DFT results

r2SCAN+rVV10 run on rubidium protactinium sulfide RbPa3S6 (space group P2_1/m) finished: DOS(EF) (with SOC) = 0.68 per eV per atom
r²SCAN run on Ta4SiSb2 (space group I4/mcm) finished: DOS(EF) (with SOC) = 0.51 per eV per atom